{"formula": "NbNaKOF5", "sg": "Pna21", "xc": "r2SCAN", "field gradient Vzz (O) [×10²¹ V/m²]": -4.57, "field gradient's asymmetry (O)": 0.14, "quadrupole coupling size (O) [MHz]": 2.83, "highest NQR line (O) [MHz]": 0.845}